Q: What does DFT-HSE06 give for N on O's site next to interstitial Na in α-quartz SiO2 in P3221 (charge -1, spin 1/2, about C1 symmetry, nucleus: O with 2 Si at 1.59 to 1.66 Å, 1.66 Å from the atom with the most spin) (remark: this charge is never the stable one)?
A: The ¹⁷O A_iso is -15.9 MHz, the anisotropic ¹⁷O hyperfine coupling constant b (A∥ = a + 2b) is -1.94 MHz, the ¹⁷O quadrupolar coupling constant CQ is -5.37 MHz, the ηQ is 0.45, the N↑ − N↓ in the atom's Voronoi cell is 0.014 electrons and the s-orbital spin population in the atom's PAW sphere is 0.002 electrons.

Task: estimate the PBEsol on HSE06 geometries result for the complex formed by a substitutional tin impurity at the gallium site and a substitutional lithium impurity at the zinc site (SnGa–LiZn) in ZnGaInO4 in P2/m (Ga and Zn ordered in rows, charge +1, spin 1/2, about C1 symmetry, nucleus: Zn with 4 O at 1.92 to 1.97 Å, 2.57 Å from the atom with the most spin).
Answer: CQ(⁶⁷Zn) -7.12 MHz and N↑ − N↓ in the atom's Voronoi cell 0.022 electrons

Q: What does RPBE//rev-vdW-DF2 give for the reaction Mo(N(CH3)2)* + H* → Mo* + HN(CH3)2* on Mo/Si-terminated tetragonal MoSi2(110) (remark: the saddle is only one stage's, and another may be higher; DFT didn't follow the whole path)?
A: The E_act vs. separately adsorbed reactants is 1.04 eV.

Task: estimate the ωB97M-V//ωB97X-D3(BJ) result for the gas-phase reaction Ru(C2H5)Cp(CO)2 + C6H5OH → Ru(OC6H5)Cp(CO)2 + C2H6 (second reactant: a molecular model of a phenolic hydroxyl; surface modeled: an oxidised carbon mask, or a resist).
Answer: κ_Eck at 100 °C for the highest-lying TS 1.9, κ_Eck at 200 °C for the highest-lying TS 1.5, κ_Eck at 300 °C for the highest-lying TS 1.3 and κ_Eck at 400 °C for the highest-lying TS 1.2

Task: estimate the DD-r2SCAN result for Sn on Hf's site next to interstitial H in monoclinic HfO2 in P21/c (net spin 0 μB at charge -1 and 1 μB at charge -2, in a metastable form at charge -1) (remark: one charge is never the lowest (negative U); the pair isn't bound at some charges; the host also self-traps holes; such values missed their lab check).
Answer: Eem for hole capture at q = -2 (vertical, if radiative) 3.96 eV

Q: What does optB88-vdW//rev-vdW-DF2 give for Hf(CH3O) adsorbed on Si-terminated HfSi(210) (axes b < c < a) (remark: the same calculation in rev-vdW-DF2 missed its lab check)?
A: The E_f (vs. Hf(s), CH4(g), H2O(g), H2(g)) is 0.02 eV.

Task: estimate the DFT-PBEsol result for wurtzite Al0.75Sc0.25N with 8.33% Be on the cation sublattice and 8.33% O on the anion sublattice (zero stress, single Al32Sc12Be4N44O4 SQS, homogeneous polarization switching via the nonpolar h-BN-like phase) (remark: not checked against measurements).
Answer: energy barrier for polarization reversal 83.5 meV per formula unit, energy offset of the reversed-polarization state from the starting state, without dopant migration 0.8 meV per formula unit and c-axis spontaneous polarization, half the polarization change on switching 112.7 μC cm⁻²

Task: estimate the HSE06 at r2SCAN's lattice result for the complex formed by a missing hafnium atom and a substitutional silicon impurity at the hafnium site (VHf–SiHf) in ZrHfO4 in Pc (polar orthorhombic phase, Hf and Zr in alternate (001) planes, charge -4, C1 symmetry, local vibrational mode: the highest of 3, mainly a stretch of O-Si) (remark: its lab check passed, but had no case like this).
Answer: harmonic frequency ω 1052 1/cm

Q: What does DFT-r2SCAN give for MgZnO2 in space group Pmc2₁ doped to 2.6×10²¹ cm⁻³ with F on the O sublattice (6.25% of sites) (ordered alloy, periodic array of neutral dopants, site beside 2 Mg and 2 Zn, at the undoped r2SCAN lattice, site symmetry m, no spin-orbit coupling) (remark: the same calculation in HSE06 missed its lab check; another form is close in energy, and other methods may prefer it)?
A: The rigid-band optical effective mass of the undoped host along the a axis at the same electron density is 0.591 m0, the conductivity effective mass along b for the undoped host with rigid bands filled to the same electron concentration is 0.612 m0 and the conductivity effective mass along c (pristine host, rigid-band model, same electron density) is 0.599 m0.

Q: What does HSE06 ΔSCF on r2SCAN+rVV10 geometries give for a C atom (bonded to 2 H, C and P) of intact adsorbed BuPO3H2 on a-Al2O3 with OH coverage of 7.2 nm⁻² (surface coverage 0.45 nm⁻²) (remark: its lab check passed, but had no case like this; one small patch, and a learned potential made the glass; the surface is metastable, as it has a lower form)?
A: The BE(C 1s) relative to E_vac of the surface prior to adsorption (single-line experimental calibration) is 290.77 eV.

Q: What does rev-vdW-DF2 give for the reaction Cu(CF3C(O)CC(CF3)O)(cod)* → Cu(cod)* + CF3C(O)CC(CF3)O* on Al/Cu-terminated θ-CuAl2(101) (cod: 1,5-cyclooctadiene) (remark: the saddle has no imaginary mode on a rigid slab)?
A: The Cu-O bond length in the transition state (breaking bond) is 2.23 angstrom, the net adsorbate charge at the transition state from Bader analysis is -1.53 e and the zero-point energy correction to the forward activation energy is 0.02 eV.

Q: What does r2SCAN on r2SCAN+rVV10 geometries give for the adsorbed product of the step O-H* + AlMe2Cl → O-AlMeCl* + CH4 on hydroxylated (001) surface of monoclinic ZrO2 with 7.5 bridging OH groups per nm² (surface coverage 0.93 nm⁻²) (remark: the product may have lower forms)?
A: The adsorbate-induced vacuum level shift relative to the adsorbate-free surface is 0.44 eV.